isolated Ru adatom on W(110) with a 0.5 ML (2×1) overlayer of O occupying threefold hollow sites | r2SCAN+rVV10 | distance to the nearest W atom (at the easiest hop's saddle): 2.30 Å | height above the clean surface's outermost atom (at the easiest hop's saddle): 0.74 Å | Bader charge (at the easiest hop's saddle): -0.22 e | magnitude of its Hirshfeld spin moment (at the easiest hop's saddle): 0.99 μB
a single Ru adatom on one layer of pseudomorphic W on Ru(0001) | r2SCAN+rVV10 (remark: the added element's arrangement is assumed) | distance to the nearest W atom (at its lowest site): 2.42 Å | height above the clean surface's outermost atom (at its lowest site): 1.84 Å | Bader charge (at its lowest site): -0.53 e | magnitude of its Hirshfeld spin moment (at its lowest site): 0.00 μB